Computed values

* low tridymite (silicon(IV) oxide) (Cc, #9), Na_i: r²SCAN (remark: may include the filling of a band) binding energy of a single interstitial Na atom -1.40 eV, insertion voltage for a single Na atom -1.40 V
* AuSbSO2F6 (P21/c, #14): HSE06 theoretical band gap Eg 2.90 eV